Within HSE06, Ir incorporated on the Al sublattice in wurtzite AlN (charge -2, spin 1, about C3v symmetry, nucleus: Al with 4 N at 1.83 to 1.93 Å, 3.09 Å from the atom with the most spin, mean of 6 alike) (remark: the isotropic part lacks core polarization) is found to have a ²⁷Al Fermi contact coupling A_iso of -2.64 MHz and a ²⁷Al anisotropic hyperfine constant b (A∥ = a + 2b) of 0.66 MHz.
Within DD-PBE0 on HSE06 geometries, Se incorporated on the O sublattice in alpha-Al₂O₃ (charge +1, spin 1/2, about C2 symmetry, nucleus: Al with 6 O at 1.85 to 2.04 Å, 4.74 Å from the atom with the most spin, mean of 2 alike) (remark: this charge is never the stable one; the isotropic part lacks core polarization) is found to have a ²⁷Al Fermi contact coupling A_iso of 4.49 MHz and a ²⁷Al anisotropic hyperfine constant b (A∥ = a + 2b) of 1.14 MHz.